According to r²SCAN+rVV10, RbAgTe (space group Pmma) has an energy separation ΔE to the next valence band of 0.45 eV.

According to DFT-r2SCAN, CeLi2P2 (space group P-3m1, #164) has an energy separation ΔE to the next valence band of 0.00 eV.

At the DFT-r2SCAN level, AgVO5Se (space group Pbcm, #57) shows an energy separation ΔE to the next valence band of 0.00 eV.

At the DFT-r2SCAN level, rubidium tetrafluoroberyllate (space group Pnma, #62) shows an energy separation ΔE to the next valence band of 0.00 eV.

At the DFT-r2SCAN level, CsRa2Nb3O10 (space group P4/mmm) shows an energy separation ΔE to the next valence band of 0.00 eV.

According to DFT-r2SCAN, Ba2TiO4 (space group I4/mmm) has an energy separation ΔE to the next valence band of 0.38 eV.

According to DFT-r2SCAN, KLi2Sb3S6 (space group C2/m) has an energy separation ΔE to the next valence band of 0.87 eV.

At the r²SCAN+rVV10 level, C28H16Br4N4 (space group P-1, #2) shows an energy separation ΔE to the next valence band of 0.02 eV.

At the r²SCAN+rVV10 level, PdK2BrCl3 (space group Amm2, #38) shows an energy separation ΔE to the next valence band of 0.15 eV.

At the r²SCAN+rVV10 level, Ga2HgCl8 (space group C2/m, #12) shows an energy separation ΔE to the next valence band of 0.00 eV.

According to DFT-r2SCAN, NdAlO3 (space group R-3c) has an energy separation ΔE to the next valence band of 0.12 eV.

According to DFT-r2SCAN, Ba3NF3 (space group P2_1/m, #11) has an energy separation ΔE to the next valence band of 0.00 eV.

According to r²SCAN+rVV10, LaInSe2 (space group R-3m) has an energy separation ΔE to the next valence band of 1.56 eV.

According to r²SCAN+rVV10, C14H4Br10 (space group P-1, #2) has an energy separation ΔE to the next valence band of 0.14 eV.

According to r²SCAN+rVV10, CH3NH3SnCl3 (space group Pm) has an energy separation ΔE to the next valence band of 2.08 eV.

According to DFT-r2SCAN, Sr3OS2 (space group C2/c) has an energy separation ΔE to the next valence band of 0.23 eV.

According to DFT-r2SCAN, K3NbO9P2 (space group P2_1/c, #14) has an energy separation ΔE to the next valence band of 0.00 eV.

According to r²SCAN+rVV10, ThCs2I2Br4 (space group I4/mmm, #139) has an energy separation ΔE to the next valence band of 0.00 eV.

According to DFT-r2SCAN, Na3B3O8H4 (space group Cc, #9) has an energy separation ΔE to the next valence band of 0.00 eV.

According to r²SCAN+rVV10, ZnRb6S4 (space group P6_3mc, #186) has an energy separation ΔE to the next valence band of 0.00 eV.

At the r²SCAN+rVV10 level, C12H22Si2 (space group P2_1/c, #14) shows an energy separation ΔE to the next valence band of 0.03 eV.

At the DFT-r2SCAN level, MgAl2S4 (space group Fd-3m) shows an energy separation ΔE to the next valence band of 0.00 eV.

According to DFT-r2SCAN, ZnHg2Tl3F9 (space group P-3m1, #164) has an energy separation ΔE to the next valence band of 0.00 eV.

At the DFT-r2SCAN level, silver sulfide bromide (space group Cmcm, #63) shows an energy separation ΔE to the next valence band of 0.02 eV.

According to DFT-r2SCAN, ZrCdAc2O6 (space group P2_1/c, #14) has an energy separation ΔE to the next valence band of 0.00 eV.

According to DFT-r2SCAN, MgH4C4O6 (space group C2/c, #15) has an energy separation ΔE to the next valence band of 0.02 eV.

At the r²SCAN+rVV10 level, Li2SrCaCl6 (space group R3) shows an energy separation ΔE to the next valence band of 0.02 eV.

According to DFT-r2SCAN, AlPbTlF6 (space group Imma, #74) has an energy separation ΔE to the next valence band of 0.28 eV.

At the DFT-r2SCAN level, SnSc2K2O6 (space group C2/m, #12) shows an energy separation ΔE to the next valence band of 0.11 eV.

At the r²SCAN+rVV10 level, KRbSbF5 (space group Cmcm, #63) shows an energy separation ΔE to the next valence band of 0.05 eV.

According to DFT-r2SCAN, Mo2Hg2TeO9 (space group P2_1/c, #14) has an energy separation ΔE to the next valence band of 0.09 eV.

According to r²SCAN+rVV10, Li2KPSe4 (space group I-42m, #121) has an energy separation ΔE to the next valence band of 0.05 eV.